Simulation summary

KRhTe2 (P-3m1), (10-10) surface plane, 17.7 Å film / r2SCAN+D3(BJ) / calculated bandgap: 0.4 eV
MnCoCdSi (P4mm), (110) surface, 5.8 Å film / PBEsol / work function: 4.5 eV
Heusler HfCo2Ga / PBEsol / electronic density of states near the Fermi level (within about 0.4 eV): 0.579 states/eV per atom / spin polarization near the Fermi level: 30.43 % / largest on-site spin moment: 0.533 Bohr magnetons
TiTaWMo (F-43m), neutral molybdenum vacancy, 32-atom cell / r²SCAN / average outward breathing displacement of the defect's nearest neighbours: -0.053 Å / displacement d_max of the most displaced host atom: 0.065 Å
Ti2CO (I41/amd), nitrogen-on-carbon substitution, 1 in 8 / PBEsol / electronic density of states near the Fermi level (within about 0.4 eV): 0.389 states/eV per atom
PbTe (Cmcm), bismuth-on-tellurium substitution, 1 in 16 / PET-OMAD-S (machine-learned potential) / substitution energy: 1.0 eV
URhSn (P-62m), neutral rhodium vacancy (next to 3 Sn and 6 U), 27-atom cell, from the pure elements / SevenNet-l3i5 (machine-learned potential) / defect formation enthalpy ΔH_f: 2.1 eV
TiAl2 (I41/amd) / HSE06 / electronic density of states near the Fermi level (within about 0.4 eV): 0.327 states/eV per atom
V2Sn (I4/mmm), (110) surface plane, 4.6 Å film / PBEsol / work function: 4.7 eV
LiCuAl2Se4 (I-42m) / PET-MAD-S 1.6 (machine-learned potential) / bulk modulus K: 53 GPa
Mg2CdZn2Te5 (P1), In substituting for Zn (site 1 of 2), 1 in 6 / PBEsol (remark: doubtful) / net spin magnetic moment per cell: 0.106 Bohr magnetons / largest on-site spin moment: 0.023 Bohr magnetons
Hf2ZrIrAu2Al3 (Amm2), (010) surface, 5.8 Å film / TM / work function: 3.6 eV
Nb4Mo, (110) film, about 10 Å thick ({310} on the underlying cubic axes), with Ta for the outermost Nb / HSEsol / work function: 3.9 eV
BeTe (F-43m), palladium-on-beryllium substitution, 1 in 27 / mBEEF (remark: doubtful) / net spin magnetic moment per cell: 1.999 Bohr magnetons
MnPt4Ni5 (P4/m), (110) surface, 8.4 Å film / vdW-DF-cx / magnetic moment: 0.7 μ_B/atom
CuMn2S4 (I41/amd) / PBEsol / electronic density of states near the Fermi level (within about 0.4 eV): 0.470 states/eV per atom / spin polarization near the Fermi level: -57.31 % / largest on-site spin moment: 2.364 Bohr magnetons
Cs2Rb2AgAuP2 (C2) / BLYP / average volume per atom: 36 A^3/atom
MgSc3Fe8 (R3m), neutral iron vacancy (site 3 of 4), 36-atom cell, from the pure elements / PET-OMat-S (machine-learned potential) / defect formation enthalpy ΔH_f: 2.3 eV
Sc5In3N8 (P2/m) / HSEsol / calculated largest energy gap near the Fermi level: 1.920 eV / calculated energy gap between occupied and unoccupied states: 1.920 eV
NbW (P4/nmm), neutral niobium on the tungsten site, 32-atom cell, W-rich / r2SCAN+SOC (remark: doubtful: it includes the strain energy of another functional's geometry) / defect formation enthalpy ΔH_f: 0.1 eV
Mn2FeAl3 (P4/mmm), (110) surface plane, 8.0 Å film / r²SCAN / magnetic moment: 1.3 μ_B/atom
Sc3Ag2Ga4 (C2/m), (001) surface plane, 21.8 Å film / PET-OMAD-S (machine-learned potential) / surface formation energy: 1.2 J m⁻²
W2GaSi3 (P4mm), neutral tungsten vacancy (next to 4 Ga and 6 Si), 24-atom cell / revTPSS / electronic density of states near the Fermi level (within about 0.4 eV): 0.397 states/eV per atom
Ta2TiO6 (Cm) / r²SCAN / a-axis lattice constant: 9.044 Å / cell parameter along the b axis: 6.786 Å / cell parameter along the c axis: 7.414 Å / crystal density: 8.154 g/cm3 / nearest-neighbor distance averaged over all atoms: 1.968 Å / conventional-cell β: 115.1 deg
Ga4Al3As7 (R3), neutral native aluminum interstitial, 42-atom cell / PBEsol / calculated energy gap between occupied and unoccupied states: 0.000 eV
eta-carbide-type Ti4Cu2O, iron-on-titanium substitution (6-fold site), 1 in 16 / r²SCAN (remark: doubtful: the cells may be in different spin or electronic states, so their differences needn't come from the stated change) / electronic density of states near the Fermi level (within about 0.4 eV): 0.652 states/eV per atom / spin polarization near the Fermi level: -1.92 % / net spin magnetic moment per cell: 3.04 Bohr magnetons
PdAu2Sn6 (C2/m), (100) surface plane, 15.1 Å film / r²SCAN / nearest-neighbor distance averaged over all atoms: 2.758 Å / slab thickness between the outermost nuclei: 14.65 Å / smallest interatomic separation: 2.673 Å
Ba2BiSbO6 (C2/m), (010) surface, 6.0 Å film / LDA (remark: doubtful: it includes the strain energy of another functional's geometry) / surface formation energy: 1.0 J m⁻²
In2Ga2P3As (Cm), (010) surface plane, 6.0 Å film / PET-OMat-S (machine-learned potential) / surface formation energy: 0.5 J m⁻²
Ca3Mg4Ge4 (C2/m), neutral calcium vacancy (13-fold site), 33-atom cell / HSEsol / electronic density of states near the Fermi level (within about 0.4 eV): 0.149 states/eV per atom
auricupride (AuCu3), chromium-on-gold substitution, 1 in 8 / HSE06 (remark: doubtful) / net spin magnetic moment per cell: 3.922 Bohr magnetons
Sn3PtS8 (P2/m), sheet, 2 layers / LDA / valence band maximum below the vacuum level: 6.6 eV